Computed values

1. AlMn (P4/mmm): DFT (PBEsol) density of states within about 0.4 eV of the Fermi level 0.595 states/eV per atom, spin polarisation near the Fermi level -40.17 %, largest spin moment on one atom 2.285 μB [experiment: AlMn (τ, P4/mmm): ordered moment 1.94 μB (for Mn)]
2. Sn2NbS6 (C2/m), Pb-for-Sn substitution (Pb_Sn), 1-in-12 replacement: r2SCAN+D3(BJ) (remark: doubtful: the cells may differ in a second way, such as a distortion that only some of them made, so their differences needn't come from the stated change) density of states within about 0.4 eV of the Fermi level 0.236 states/eV per atom
3. ZnAu5Pd2 (Pbam), neutral vacant Zn site (Va_Zn), periodic cell with 32 atoms: DFT (PBEsol) density of states within about 0.4 eV of the Fermi level 0.325 states/eV per atom
4. Zn2ScLa (P4/mmm): DFT (PBEsol) density of states within about 0.4 eV of the Fermi level 0.928 states/eV per atom
5. Ge5Si5C2 (P1), neutral vacant Ge site (Va_Ge) (site 1 of 5), periodic cell with 48 atoms: DFT (PBEsol) density of states within about 0.4 eV of the Fermi level 0.184 states/eV per atom
6. TiRh5As (P4/mmm), Ir substituting for Rh (11-fold site), 1 in 20: WC density of states within about 0.4 eV of the Fermi level 0.826 states/eV per atom
7. CoMnV6 (P4/mmm): HSE06 hybrid DFT density of states within about 0.4 eV of the Fermi level 0.609 states/eV per atom
8. Al12Sr (I4/mmm), neutral vacant Sr site (Va_Sr), periodic cell with 52 atoms: DFT (PBEsol) density of states within about 0.4 eV of the Fermi level 0.420 states/eV per atom
9. RuScK2O6 (Fm-3m), neutral Sc-on-K antisite (Sc_K), periodic cell with 40 atoms: DFT-LDA density of states within about 0.4 eV of the Fermi level 0.442 states/eV per atom
10. CsCl-type RuSi (Pm-3m), Ir-for-Ru substitution (Ir_Ru), 1-in-16 replacement: r2SCAN+D3(BJ)-ATM+SOC density of states within about 0.4 eV of the Fermi level 0.204 states/eV per atom
11. VTiSrO5 (C2/c), neutral Ti-on-vanadium antisite (Ti_V), periodic cell with 32 atoms: HSE06 hybrid DFT density of states within about 0.4 eV of the Fermi level 0.000 states/eV per atom, net spin moment of the cell 3 μB
12. D0c AlPt3: SCAN density of states within about 0.4 eV of the Fermi level 0.452 states/eV per atom
13. Al6AgNiTi4 (Imm2), neutral O at an interstitial site (O_i), periodic cell with 24 atoms: HISS density of states within about 0.4 eV of the Fermi level 0.370 states/eV per atom
14. SnHfTe4 (P3m1), Bi-for-Te substitution (Bi_Te) (site 3 of 4), 1-in-16 replacement: DFT-LDA density of states within about 0.4 eV of the Fermi level 0.458 states/eV per atom
15. AlCu2Ti (Fm-3m), Hf-for-Ti substitution (Hf_Ti), 1-in-8 replacement: N12 density of states within about 0.4 eV of the Fermi level 0.482 states/eV per atom
16. HfZrV4 (F-43m), Mo substituting for Hf, 1 in 4: rev-vdW-DF2 density of states within about 0.4 eV of the Fermi level 1.619 states/eV per atom